Computed values

formula, symmetry, system, method, electronic density of states near the Fermi level (within about 0.4 eV) [states/eV per atom]
Ag3Cu3AlSn, Pm, "neutral Al-on-Cu antisite (site 3 of 3), 32-atom cell", PBE, 0.274